Calculated properties

| crystal | symmetry | system | functional | result |
|---|---|---|---|---|
| SrHgCd2 | Cmcm | interstitial Ni | r2SCAN meta-GGA | binding energy of one added Ni atom -0.77 eV; volume that one added Ni atom takes up 10.6 Å³; change of the cell's net moment with one Ni atom added 0.00 μB |
| monoclinic Cu2GeO3 | Cc | - | r2SCAN meta-GGA | calculated band gap 0.34 eV |